Simulation summary

Within GGA-PBE, α-quartz SiO2 (+0.5% biaxial strain in the (0001) plane) is found to have an E_strained − E_unstrained of 0.186 meV/atom and an average in-plane normal stress (+ tensile, − compressive) of 0.447 GPa.
Within PET-OMAD-S (machine-learned potential), ScAg2Mg [No. 225] (-3.6% biaxial strain in the (110) plane, other dimensions held) is found to have an E_strained − E_unstrained of 30.07 meV/atom and an average in-plane normal stress (+ tensile, − compressive) of -8.078 GPa.
Within PBE+D3(BJ), Mg2ZnO3 [No. 164] (+3% biaxial strain in the (0001) plane, other dimensions held) is found to have an E_strained − E_unstrained of 20.24 meV/atom and an average in-plane normal stress (+ tensile, − compressive) of 10.59 GPa.
tetragonal perovskite BaTiO3 (-0.8% biaxial strain in the (110) plane) was studied in PET-OMat-S+D3(BJ) (machine-learned potential), where its E_strained − E_unstrained equals 1.375 meV/atom and its average in-plane normal stress (+ tensile, − compressive) equals -2.148 GPa.
Within EAM (force field), Fe6CoPt [No. 123] (-3.6% uniaxial strain along [110], other dimensions held) is found to have an E_strained − E_unstrained of 13.17 meV/atom and a tension-positive uniaxial stress of -10.28 GPa.
Sc2CO [No. 166] (+1.6% biaxial strain in the (0001) plane) was studied in MACE-MPA-0 (machine-learned potential), where its E_strained − E_unstrained equals 8.110 meV/atom and its average in-plane normal stress (+ tensile, − compressive) equals 6.520 GPa.
ordered Zr0.5Ti0.5O2 [No. 12] (-0.75% biaxial strain in the (010) plane) was studied in GGA-PBEsol, where its E_strained − E_unstrained equals 1.548 meV/atom and its average in-plane normal stress (+ tensile, − compressive) equals -2.549 GPa.
Within GFN1-xTB (tight binding), Al2GaBAs4 [No. 111] (+2.4% biaxial strain in the (001) plane, other dimensions held) is found to have an E_strained − E_unstrained of 11.46 meV/atom and an average in-plane normal stress (+ tensile, − compressive) of 3.583 GPa.
rock-salt ScN (-1.5% biaxial strain in the (001) plane) was studied in GGA-PBEsol, where its E_strained − E_unstrained equals 8.238 meV/atom and its average in-plane normal stress (+ tensile, − compressive) equals -7.921 GPa.
Within MACE-MPA-0 (machine-learned potential), Ti3Co3Ge2Si [P-6] (+1.2% uniaxial strain along [1-100]) is found to have an E_strained − E_unstrained of 0.888 meV/atom and a tension-positive uniaxial stress of 1.730 GPa.
Within DFT-LDA, ordered Ta0.25Nb0.75P [No. 5] (+2% uniaxial strain along [100]) is found to have an E_strained − E_unstrained of 7.558 meV/atom and a tension-positive uniaxial stress of 7.782 GPa.
ordered WSe0.25S1.75 [No. 160] (+1% biaxial strain in the (0001) plane) was studied in GFN1-xTB (tight binding), where its E_strained − E_unstrained equals 2.453 meV/atom and its average in-plane normal stress (+ tensile, − compressive) equals 2.262 GPa.
Li2TaNbO6 [No. 5] (-1% biaxial strain in the (100) plane) was studied in GGA-PBEsol, where its E_strained − E_unstrained equals 1.383 meV/atom and its average in-plane normal stress (+ tensile, − compressive) equals -1.413 GPa.
Within r²SCAN, Hf3Zr3N4O6 [No. 8] (+1.5% shear strain between [001] and [100]) is found to have an E_strained − E_unstrained of 0.868 meV/atom and a shear stress τ of 1.323 GPa.
ZnO [No. 216] (+1.8% shear strain between [001] and [110]) was studied in Tersoff (force field), where its E_strained − E_unstrained equals 0.666 meV/atom and its shear stress τ equals 1.000 GPa.
cubic TaC (+3% uniaxial strain along [001]) was studied in GGA-PBE (remark: doubtful), where its E_strained − E_unstrained equals 21.33 meV/atom.